- Ni6SnTe2 [I4mm], (100) surface, 5.6 Å film: MACE-MPA-0 (machine-learned potential) surface energy 1.1 J/m2
- Mg2GaGe [P21/m], (010) surface, 6.0 Å film: HSE06 (remark: doubtful: it includes the strain energy of another functional's geometry) surface energy 0.8 J/m2
- rhombohedral CoFe₆(11-20) [R-3, No. 148], 5.2-Å-thick slab: EAM (force field) surface energy 1.7 J/m2
- orthorhombic Pt₂Hf₃Mg(010) [Pmc2₁, No. 26], 8.0-Å-thick slab: MACE-MPA-0 (machine-learned potential) surface energy 1.3 J/m2
- tetragonal RhSc₄Mg₃(110) [P4/mmm, No. 123], 6.9-Å-thick slab: PET-OMat-S (machine-learned potential) surface energy 1.0 J/m2
- Ti3Zn2Ga [P4/mmm], (110) surface, 4.0 Å film: PBEsol surface energy 1.8 J/m2
- Hf2ZrMo3N6 [P-62m], (10-10) surface, 8.8 Å film: PBEsol surface energy 2.4 J/m2
- orthorhombic ordered InSe₀.₅S₀.₅(110) [Pmn2₁, No. 31], 7.6-Å-thick slab: MACE-MPA-0 (machine-learned potential) (remark: doubtful: a label or description may not fit the structure that was computed) surface energy 0.3 J/m2
- rhombohedral TaKO₃(11-20) [R-3, No. 148], 5.4-Å-thick slab: MACE-MPA-0 (machine-learned potential) surface energy 0.4 J/m2
- Ga8Sn [I4/mmm], (110) surface, 6.1 Å film: SevenNet-0 (machine-learned potential) surface energy 0.4 J/m2
- Sr2InSn [P21/m], (100) surface, 18.7 Å film: sX-LDA (remark: doubtful: it includes the strain energy of another functional's geometry) surface energy 0.7 J/m2
- hexagonal Al₃RhCa₂(10-10) [P6₃/mmc, No. 194], 14.4-Å-thick slab: HSE12s (remark: doubtful: it includes the strain energy of another functional's geometry) surface energy 0.9 J/m2
- hexagonal Al₃RhSc₃Si₂(10-10) [P-62m, No. 189], 22.8-Å-thick slab: PBEsol surface energy 1.7 J/m2
- monoclinic Sr₅N₂S₂(110) [C2/m, No. 12], 13.4-Å-thick slab: HISS (remark: doubtful: it includes the strain energy of another functional's geometry) surface energy 0.7 J/m2
- tetragonal CrBr₂(001) [P4₂/mnm, No. 136], 7.5-Å-thick slab: HISS (remark: doubtful: it includes the strain energy of another functional's geometry) surface energy 0.6 J/m2
- orthorhombic In₂IrBa(001) [Cmcm, No. 63], 4.0-Å-thick slab: r2SCAN surface energy 0.8 J/m2
- orthorhombic PdNb₂(100) [Fmmm, No. 69], 5.4-Å-thick slab: MACE-MPA-0 (machine-learned potential) surface energy 2.2 J/m2
- hexagonal Ir₅Cr(10-10) [P-62m, No. 189], 16.2-Å-thick slab: PBEsol surface energy 3.7 J/m2
- rhombohedral AlPt₆Ba₂P(11-20) [R-3m, No. 166], 6.5-Å-thick slab: r2SCAN surface energy 1.1 J/m2
- orthorhombic Mg₂GeO₄(001) [Fddd, No. 70], 8.1-Å-thick slab: rigid-ion Morse (force field) surface energy 1.2 J/m2
- hexagonal Al₂Fe₃Ge(10-10) [P6₃/mmc, No. 194], 12.6-Å-thick slab: HSEsol (remark: doubtful: it includes the strain energy of another functional's geometry) surface energy 1.7 J/m2
- Ba2SrB2O6 [C2/m], (100) surface, 8.5 Å film: r2SCAN surface energy 0.9 J/m2
- V2GaC [P63/mmc], (11-20) surface, 7.3 Å film: LDA (remark: doubtful: it includes the strain energy of another functional's geometry) surface energy 3.1 J/m2
- monoclinic Sn₃Pb₃SeTe₅(110) [P2/m, No. 10], 11.6-Å-thick slab: r2SCAN surface energy 0.3 J/m2